diamond cubic Si [Fd-3m], S on Si's site next to a vacancy of Si, charge -1, spin 1/2, about Cs symmetry, nucleus: Si with 4 Si at 2.36 to 2.37 Å, 4.06 Å from the atom with the most spin, mean of 2 alike by HSE06 (remark: sensitive to the k-mesh) => spin density integrated over the atom's Voronoi cell 0.018 electrons, site-projected net spin of s character (PAW sphere) 0.002 electrons, p contribution to the site's PAW-sphere spin magnetisation 0.006 electrons, atomic d spin population ρ_d (PAW sphere) 0.001 electrons
baddeleyite-type HfO2, C_{i} center, charge +3, spin 1/2, about C1 symmetry, nucleus: Hf with 7 O at 2.03 to 2.23 Å and 1 C at 2.62 Å, 2.62 Å from the atom with the most spin by HSE06 (remark: this charge is never the stable one) => spin density integrated over the atom's Voronoi cell 0.006 electrons, atomic d spin population ρ_d (PAW sphere) 0.004 electrons
4H-SiC, H_{i}–Mg_{Si}, 4H polytype, charge +1, spin 1, on the quasi-cubic site of Si, about Cs symmetry, nucleus: C with 3 Si at 1.85 to 1.87 Å and 1 Mg at 2.13 Å, with the most spin, mean of 2 alike by r2SCAN on HSE06 geometries => spin density integrated over the atom's Voronoi cell 0.383 electrons